Compound	Space group	Case	Method	Remark	Energy of formation [eV]
WV₃SeTe₇	R3m	neutral Se antisite on the Te site (site 7 of 7), 36-atom cell, from the pure elements	r²SCAN+rVV10	-	-0.6
Ni₃Cu₄	I4/mmm	neutral Ni monovacancy (next to 4 Cu and 8 Ni), 35-atom cell, Cu-rich	SevenNet-l3i5 (machine-learned potential)	-	1.2
Ba₂Ag₂Se₃	P1̄	neutral Ag monovacancy (site 2 of 2), 28-atom cell, from the pure elements	r²SCAN-L	doubtful: it includes the strain energy of another functional's geometry	0.9
K₂NbRuO₆	Fm3̄m	neutral Nb monovacancy, 40-atom cell, from the pure elements	mBEEF	doubtful: it includes the strain energy of another functional's geometry	9.5
PbBi₃Fe₃TiO₁₂	P1	neutral O monovacancy (site 10 of 12), 40-atom cell, from the pure elements	DFT-HSE06	not the ground state; doubtful: it includes the strain energy of another functional's geometry	4.4
ordered Si₀.₅Ge₀.₅	R3	neutral Ge monovacancy (site 1 of 4), 48-atom cell, Si-rich	SevenNet-l3i5 (machine-learned potential)	-	2.5
ZrTi₂GeO₈	Cmm2	neutral Ti antisite on the Ge site, 48-atom cell, from the pure elements	optB88-vdW	doubtful: it includes the strain energy of another functional's geometry	-4.8
CuInCrS₄	Imma	neutral native Cr interstitial, 28-atom cell, from the pure elements	MACE-MPA-0 (machine-learned potential)	-	-0.9